Crystal  Space group  Case  Method  Remark  Result
wurtzite AlN  P63mc  neutral Al vacancy, 36-atom cell  LDA  -  total spin moment per cell 3 μB; highest spin moment of any atom 0.401 μB
SiGe  No. 8  point defect Vac_{Si}× (next to 2 Ge and 2 Si), 36-atom cell  GGA-PBE  doubtful  total spin moment per cell 0.245 μB; highest spin moment of any atom 0.025 μB
HfAsI  No. 156  point defect Vac_{I}×, under -1% of biaxial strain in the (0001) plane (on the ordered crystal's own axes), 27-atom cell  HSE  doubtful  total spin moment per cell 1 μB
Zn7CdS8  No. 156  point defect P_{S} (site 3 of 8), 4.17% P  GGA-PBE  doubtful  total spin moment per cell 0.128 μB; highest spin moment of any atom 0.023 μB